First-principles data

Calculations on MgY2SnO6 in R-3 with LDA yield a volume of 12.1 Å³/atom.